Simulation summary

RuHfCa2O6 (Cc) by a test of r²SCAN's magnetic order (no splitting calculated) (remark: not an altermagnet) -> mean altermagnetic splitting in HSE06 0.000 eV
Fe$_2$VO$_5$ (C2/c, no. 15) by DFT-HSE06 -> mean altermagnetic splitting in HSE06 0.280 eV
Gd$_2$Mo$_2$O$_7$ (I4$_1$/a, no. 88) by a test of r²SCAN+U's magnetic order (no splitting calculated) (remark: not an altermagnet) -> mean altermagnetic splitting in HSE06 0.000 eV
Gd$_5$Ru$_2$O$_{12}$ (C2/m, no. 12) by a test of r²SCAN's magnetic order (no splitting calculated) (remark: not an altermagnet) -> mean altermagnetic splitting in HSE06 0.000 eV